Simulation summary

AlCuPtMn (F-43m), spins parallel
functional: PBEsol
volume: 13.5 Å³ per atom

Ca4K2RbCsAs4 (I4mm)
functional: SCAN0
calculated smallest direct gap: 3.075 eV